With DFT-r2SCAN, we obtain for CaIr2 (P6_3/mmc) an elastic modulus c11 of 313 GPa, an elastic modulus c12 of 142 GPa, an elastic modulus c13 of 111 GPa, an elastic modulus c33 of 309 GPa and an elastic modulus c44 of 63.6 GPa. Calculations on YMn4Ga8 (I4/mmm) with DFT-r2SCAN yield an elastic modulus c11 of 151 GPa, an elastic modulus c12 of 65.3 GPa, an elastic modulus c13 of 37.8 GPa, an elastic modulus c33 of 125 GPa, an elastic modulus c44 of 44.8 GPa and an elastic modulus c66 of 42.1 GPa.